DFT results

Formula, Space group, System, Theory, Energy relative to the unstrained structure [meV atom⁻¹], Average in-plane stress (σxx + σyy)/2 (tensile > 0) [GPa]
SiS (silicon monosulfide), Cmc2_1, "(010) biaxial strain, ε = +3%", r²SCAN+D3(BJ), 15.62, 3.681